Computed values

formula; symmetry; theory; bandgap (r2SCAN, SOC included) [eV]
SnHf₃Sr₄O₁₂; P1̄; r2SCAN+SOC; 4.93